- a shorted capacitor of wurtzite Al0.67Sc0.33N (0001) between Si-ended NiSi2(111) electrodes, 8 cation planes thick, ordered alloy with zigzag chains of the rarer cation, fluorite-type NiSi2 strained to fit the film, abrupt single-domain model, at the interface that the polarization points away from: r2SCAN+rVV10 (remark: not checked against measurements) areal density of contacts from the film's Sc to the electrode's Si 6.0 per nm², shortest length of contacts from the film's Sc to the electrode's Si 2.75 Å, mean length of contacts from the film's Sc to the electrode's Si 2.95 Å, areal density of contacts from the film's Sc to the electrode's Ni 1.2 per nm², shortest length of contacts from the film's Sc to the electrode's Ni 3.22 Å, mean length of contacts from the film's Sc to the electrode's Ni 3.22 Å